Calculated properties

Task: estimate the LDA result for 3L-WS2 with the stacking sequence AbA CaC AcA (stacking listed bottom to top, anions in uppercase) (remark: not checked against measurements; the LDA lacks long-range dispersion).
Answer: interlayer binding energy per interface 12.40 meV/Å^2